the reaction WCl6(g) + 3 H2O(g) → W(s) + 3/2 O2(g) + 6 HCl(g) was studied in RPBE//rev-vdW-DF2 (remark: this method missed its lab check, putting depositions too far uphill), where its reaction energy from total electronic energies equals 7.83 eV, its free energy change of the reaction at 200 °C, 1 bar of each gas equals 4.95 eV, its free energy change of the reaction at 300 °C, 1 bar of each gas equals 4.47 eV and its free energy change of the reaction at 400 °C, 1 bar of each gas equals 3.99 eV.
Within r2SCAN + transition-state theory with a kT/h prefactor, a Si dangling bond (backed by three Si, a centre of the Pb family) near the interface of SiO2 layer on Si0.75Ge0.25(110) strained to match silicon in-plane (0.7 Å into the Si0.75Ge0.25 from interface 2, total charge 0, reaction: Si-H + HF → Si-F + H2) (remark: one path at one site in one model; an end point may not be fully relaxed; the products have a lower arrangement; not checked against measurements) is found to have a zero-point-corrected log10 of the reverse reaction rate in s⁻¹ at 125 °C of -1.8 and a zero-point-corrected log10 of the reverse reaction rate in s⁻¹ at 400 °C of 4.5.
Within PBEsol, the band of the antisymmetric N-C stretch of CH3 bonded to N (mixed with the rock of CH3 bonded to N; one mode per cell) at the reacting site after the step O-H* + SiMe2(NMe2)2 → O-SiMe2(NMe2)* + HNMe2 on (101)-oriented alpha-cristobalite SiO2 with 4.9 Q3 Si-OH surface sites per nm² (1.6 nm² supercell) (remark: not checked against measurements; the product may have lower forms) is found to have an infrared intensity per cell for polarization perpendicular to the surface of 0.0 km/mol.
Within HSE06, substitutional aluminum on the scandium site (AlSc) in bixbyite Sc2O3 (site 8a, first coordination shell 6 × O, average site–O distance 2.12 Å) (remark: the carriers may be the host's own; a charge may not be stable; the host's gap may be too narrow) is found to have a transition level ε(2+/0) measured from the VBM of 0.67 eV.
Within r2SCAN on HSE06 geometries, substitutional niobium on the aluminum site (NbAl) in alpha-Al2O3 (R-3c) (charge -1, spin 3/2, about C3 symmetry, nucleus: Nb with 6 O at 2.11 to 2.16 Å, part of the defect and with the most spin) (remark: not checked against measurements) is found to have a CQ(⁹³Nb) of -14.7 MHz.
Within rev-vdW-DF2, outward diffusion of F at the Ni/Si-terminated NiSi(010) surface (axes b < a < c, 1.7 F atoms/nm², from its most stable site up to 2.15 Å deep to that on the surface) (remark: not checked against measurements; metastable, as a structure with a displaced host atom lies lower; the saddle leads to a state with a displaced host atom; not the effective barrier, as the route passes a lower minimum that would trap the atom) is found to have a saddle-point energy relative to the initial site, ZPE not included of 0.02 eV.
A Zn atom (bonded to 4 O; 3.46 Å from the defect) at an O vacancy holding one H (charge +1; as H on metal; the missing O was bonded to 1 In, 1 Ga and 2 Zn; nearest metals Ga at 1.8 Å, Zn at 2.2 Å, In at 2.5 Å, Zn at 2.9 Å and Ga at 3.2 Å) in amorphous In-Ga-Zn oxide (In:Ga:Zn = 1:1:2) was studied in LAK on r2SCAN geometries (remark: such values missed their lab check; a learned potential made the glass; the sign means little, as η is near 1), where its ⁶⁷Zn NMR quadrupolar coupling parameter C_Q equals 17.6 MHz.
The etch step HF(g) → F (on 1 W) + H (on 1 N) (HF splitting its H-F bond, starting over W and N) on bare tetragonal W2N(001), of the β-Mo2N type (surface unit cell of 1.46 nm²) was studied in transition-state theory on RPBE//r2SCAN+rVV10 (remark: not checked against measurements; its electronic state is in doubt; the surface is metastable, as it has a lower form), where its log10 of the rate per vacant site in s⁻¹ for barrier crossing from the gas phase, 1 Torr and 600 °C equals 2.4.
Within r2SCAN+rVV10, the etch step (*Ge)2(*GeH)Ge(CH3) + HCl(g) → (*Ge)2GeCl(CH3) + *GeH2 (HCl breaking the Ge-Ge dimer bond) on Ge(100)-(2×1), with one H on each dimer atom (1.28 nm² cell) (remark: not checked against measurements) is found to have an E_ads of the reactant (negative if bound) of -0.16 eV and a reaction energy ΔEr (product relative to isolated reactants) of -0.43 eV.
O-covered InP(110) at a coverage of 4.1 O atoms/nm², starting from the clean surface (surface unit cell of 1.47 nm²) was studied in HSE06//r2SCAN+rVV10 (remark: a rebuilt layer, which a real surface needn't reach; r2SCAN+rVV10 missed its lab check on level shifts), where its surface-modification-induced change in vacuum level relative to the electrostatic potential at the slab center equals -0.01 eV.
The band of the Si-Cl stretch of Cl bonded to Si (2 modes per cell) at the reacting site after the step SiH2Cl2(g) → SiH2Cl* + Cl* (at the two atoms of one dimer (bare Si and bare Si)) on H/Si(001)-(2×1) (fully covered apart from the reacting sites) (2.4 nm² supercell) was studied in rev-vdW-DF2 (remark: not checked against measurements; the product may have lower forms), where its infrared intensity per cell for polarization perpendicular to the surface equals 32 km/mol.
Within rev-vdW-DF2, the band of the In-O stretch of OH bonded to Ga and In (mixed with the skeletal bend at OH bonded to Ga and In; skeletal bend at Mo bonded to Cl and four O; one mode per cell) at the reacting site before the step O-MoO2Cl* + H2O → O-MoO2(OH)* + HCl (earlier: MoO2Cl2 binds at O-H and loses Cl as HCl) on a-InGaZnO4 (6.9 OH/nm²) (1.2 nm² supercell) (remark: one small patch, and a learned potential made the glass) is found to have a bond length averaged over the stretching bonds of 2.193 Å.
the reaction Rh(CH2CHCHCH2)(Cp)* + O* → Rh(CH2CHCHCH2)* + cyclo[CH(O)CHCHCHCH]* on Rh(211) precovered with 7.9 O per nm² (1.78 nm² cell) was studied in optB88-vdW//rev-vdW-DF2 (remark: the same calculation in rev-vdW-DF2 missed its lab check on clean surfaces' barriers; the layer rearranges into a higher form than its reference, and a lower one may exist; the surface itself rearranges; only an estimate, as no saddle converged), where its activation energy relative to the separately adsorbed reactants equals 3.93 eV.
Within rev-vdW-DF2, an ordered monolayer of the thiol C7H8S (R-SH → RS* + ½ H2, R = benzyl) on bare Ir(111) (3.93 molecules per nm², 2 per cell) is found to have an avg. no. of bonds to substrate of 3 per molecule and a bond length ⟨r(S_mol–Ir_surf)⟩ of 2.53 Å.
Within optB88-vdW//rev-vdW-DF2, the reaction Ru(cymene)(chd)* → Ru(chd)* + cymene* on Ru(0001) precovered with 5.0 O per nm² (1.59 nm² cell, chd: 1,3-cyclohexadiene, cymene: p-cymene) (remark: the same calculation in rev-vdW-DF2 missed its lab check on clean surfaces' barriers; the clean surface's value is doubtful; DFT didn't follow the whole path) is found to have a transition-state energy relative to that on the clean surface, both referenced to the gas phase of 0.24 eV.
CHNCH(a) → CHNC(a) + H(a) on the Pt(111) facet was studied in r2SCAN+rVV10//rev-vdW-DF2 (remark: not checked against measurements), where its ΔrE for separately adsorbed species equals 0.09 eV.
An O atom (bonded to 3 In; 3.32 Å from the defect) at an O vacancy with one H 3.3 Å away (charge -1; as H on metal; the missing O was bonded to 3 In; the metals nearest to the vacant site are In at 1.4 Å, In at 1.9 Å, In at 2.3 Å, In at 3.1 Å and In at 3.8 Å) in amorphous In2O3 (a-In2O3) was studied in r2SCAN (remark: such values missed their lab check; a learned potential made the glass; metals trap two of the electrons, and in HSE06 such forms are almost never as stable as charge +1), where its ¹⁷O quadrupole coupling C_Q (eQV_zz/h) equals 4.24 MHz and its electric field gradient asymmetry parameter equals 0.72.
wet-chemical Ge-Si bond oxidation in SiGe (Ge(SiH3)(OH)2-SiH3 cluster) by aqueous H2O2 containing NH3 (multi-step oxidation pathway, 3 extra explicit waters, 1 mol L⁻¹ pre-associated etchant) was studied in ωB97M-V/C-PCM//B3LYP-D4 (remark: this method missed its lab check; the change with temperature is unreliable; ωB97M-V's barriers for Ge and SiGe are far above those from measured etch rates), where its common logarithm of the transition-state theory (TST) rate per bond per second with 1 molar pre-associated etchant at 80 °C equals 4.4.
the decomposition of SiH2I2* to SiH2I* + I* over silicon-terminated Mo3Si(110) with preadsorbed oxygen (17.0 atoms/nm²) (1.35 nm² surface supercell) was studied in RPBE//rev-vdW-DF2 (remark: the layer has a lower arrangement that the search missed; the surface itself rearranges; counts from the reactant's rearranged layer; the top may be too high, as its layer is in a higher form than the reactant's; the search may have missed a lower arrangement of the layer; may include a further rebuilding of the surface; any barrier to entering the layer is left out; only an estimate, as no saddle converged), where its transition-state energy relative to the gas-phase reactant equals 1.13 eV.
The recoil ejection of F from the surface of initially bare amorphous HfO2, then modified (added HF: 0.8 per nm²) (kick along the outward normal to the F atom, which has 1 F-Hf bond to the surface and lies 0.21 Å below the highest atom, 1.19 nm² cell at 0 K) was studied in r2SCAN molecular dynamics (remark: not checked against measurements; the fragment may still share charge with the slab where its flight was stopped; a learned potential made the glass; from the kinematics of one elastic head-on hit from behind, so not a sputtering threshold), where its He ion energy required to give the threshold recoil in a head-on elastic collision equals 13.6 eV, its Ne ion energy required to give the threshold recoil in a head-on elastic collision equals 7.84 eV, its Ar ion energy required to give the threshold recoil in a head-on elastic collision equals 8.96 eV, its Kr ion energy required to give the threshold recoil in a head-on elastic collision equals 13.0 eV, its Xe ion energy required to give the threshold recoil in a head-on elastic collision equals 17.7 eV and its threshold incident electron energy Eth for knock-on ejection equals 63.8 keV.
Within r2SCAN on HSE06 geometries, substitutional tin on the zirconium site (SnZr) in monoclinic ZrO2 (charge -1, spin 1/2, about C1 symmetry, nucleus: O with 2 Zr at 2.01 to 2.12 Å and 1 Sn at 2.07 Å, 2.07 Å from the atom with the most spin) (remark: this charge is never the stable one; in a test radical the isotropic part was over 25% off the all-electron value) is found to have an isotropic ¹⁷O hyperfine constant A_iso of -61.8 MHz and an A_dip(¹⁷O) (A∥ = A_iso + 2A_dip) of -8.96 MHz.
Within r2SCAN+rVV10//rev-vdW-DF2, the elementary step RuO3* → RuO2* + O* at the Al/Ru-terminated (110) surface of RuAl (remark: the same calculation in rev-vdW-DF2 missed its lab check; the barrier may be far too high, as the top wasn't joined to the reactant; no saddle, as the path falls straight to the products; the slab's lower magnetic state isn't used) is found to have an activation energy along the proposed path, from the adsorbed reactant of 0.09 eV and a highest energy on the proposed pathway, relative to the vapour-phase reactant of -5.80 eV.
Within r2SCAN ΔSCF, a Zn atom (with a share of the trapped electrons; neighbours O at 1.92 and 2.15 Å; nearest metal Zn at 2.45 Å; 2.73 Å from the defect) at interstitial H (charge -1; as a hydroxyl; nearest metals Ga at 2.4 Å, Zn at 2.6 Å, Zn at 2.7 Å, Zn at 2.8 Å and Zn at 2.8 Å) in a-GaZnO (Ga:Zn = 1:5) (remark: not checked against measurements; a learned potential made the glass; metals trap two of the electrons, and in HSE06 such forms are almost never as stable as charge +1; includes a lasting rearrangement of the glass; without the cell's charged background, about 0.2 eV higher per unit of positive charge) is found to have a core-electron binding energy shift ΔCEBE of Zn 2p from the Zn mean in the defect-free film of 0.10 eV.
Within PBEsol ΔSCF on r2SCAN geometries, a Hf atom (bonded to 6 O at 2.06 to 2.19 Å; 2.5 Å from the defect's centre; 3.0 Å into the monoclinic HfO2(010) from the electrode's outer plane) at C on O's site (1.0 Å outside the electrode's outer plane) in a stack of m-HfO2(010) with TiN(001) top and bottom electrodes and 7.5 additional O atoms per nm² (remark: atoms' shifts narrowly missed their lab check; one small model of the interface; includes a wider rearrangement of the stack; atoms move off their sites; the frozen core made Hf's shifts 21% too large in test molecules) is found to have a ΔBE (Hf 4f, same atom, with defect minus without) of 0.07 eV, an initial-state contribution to the Hf 4f core-level shift relative to the same atom without the defect of 0.39 eV and a final-state contribution to the Hf 4f core-level shift relative to the same atom without the defect of -0.32 eV.
Within HSE06 ΔSCF on r2SCAN+rVV10 geometries, a C atom (in C2H6Al; bonded to 3 H and Al) of the adsorbed product of the step AlMe3 → AlMe2* + Me* on ZnO(10-10) (wurtzite, clean surface) (adsorption density 0.75 nm⁻²) (remark: its lab check passed, but had no case like this; the product may have lower forms) is found to have a C 1s binding energy (referenced to the vacuum level of the adsorbate-free surface, calibrated to one measured line) of 288.71 eV.
Within ωB97X-D3(BJ), the transition state for the gas-phase ligand-exchange reaction SiHBr3 + SiH4 → SiH2Br2 + SiH3Br (on the singlet potential energy surface) is found to have a length of the Si-Br bond being cleaved of 2.56 Å, a Mayer bond order (MBO) of the Si–Br bond being broken of 0.61, a length of the Si-H bond being cleaved of 1.66 Å, a Mayer bond order (MBO) of the Si–H bond being broken of 0.41, a length of the forming Si–H bond of 1.57 Å and a Mayer bond order of the forming Si-H bond of 0.52.
Within RPBE on rescaled r2SCAN geometries, a freestanding 0.83 nm thick membrane with (101) surface orientation, made of ZrAl3 (I4/mmm) (D0_23 structure, 17-layer slab, both surfaces Al-terminated, cut plane 0.49 Å above the next Al layer) (remark: this method missed its lab check on elements' work functions) is found to have a WF of 4.49 eV.
indium cluster (n = 3) on a bare TiC(100) substrate (lowest-energy non-flat-lying structure) was studied in r2SCAN+rVV10, where its minimum In–In distance within the cluster equals 2.98 Å, its distance to the nearest surface C atom equals 2.24 Å, its total Bader charge of the cluster equals 0.54 e, its net spin magnetization of the cluster by Hirshfeld partitioning equals 0.5 Bohr magnetons and its adhesion energy relative to the free cluster frozen in its supported geometry (positive = bound) equals 3.61 eV.
The ligand transfer F* + Sn(acac)2 → acac* + SnF(acac), which hands acac to a top Sn atom (originally bonded to 5 O and 1 F) on fluorinated rutile SnO2(110), with 9.3 F per nm² (1.29 nm² cell) was studied in HSE06-D3(BJ)//r2SCAN+rVV10 (remark: r2SCAN+rVV10 missed its lab check on barriers; a higher saddle may lie on the way; a lower path may exist; a structure isn't fully relaxed; its electronic state is in doubt; sensitive to the slab's thickness; the saddle may be that of another motion), where its overall barrier including desorption (largest rise from any state to a later one) equals 3.34 eV.
Within r2SCAN+rVV10, an individual Zn atom on the (111) surface of Au is found to have a nearest Au neighbor distance at the minimum-energy binding site of 2.53 Å, an adatom z coordinate at its ground-state site, with the clean surface's topmost atom at z = 0 of 1.83 Å, an atoms-in-molecules (AIM) charge at the lowest-energy site of 0.45 e, a magnitude of the adatom's Hirshfeld magnetic moment (spin only) at the lowest-energy site of 0.00 Bohr magnetons and an energy cost of moving from the fcc to the hcp hollow of -0.003 eV.
the reaction SiCH3* + H* → CH4* + Si* on Si-terminated Mo5Si3(110) was studied in RPBE//rev-vdW-DF2 (remark: a lower path, on which other bonds change too, may exist), where its activation energy relative to the separately adsorbed reactants equals 2.60 eV.
Within PBE0-D3(BJ) on r2SCAN+rVV10 geometries, the reaction Al-O + NH3 → Al-NH2 + H-O of one molecule with one Al-O bond in non-crystalline Al2SiO5 (single site chosen for a low-energy TS and product: bond length 1.72 Å, Al under attack bound to 4 O, departing O bound to 2 Al with a bond angle of 169°) (remark: barely checked against measurements; a learned potential made the glass; other bonds change too; probably about 0.2 eV too low, to judge by coupled cluster on molecules; the search is unsure in glasses with a metal; the attacked bond doesn't fully break) is found to have a barrier height ΔE‡ relative to the infinitely separated molecule and glass of -0.44 eV.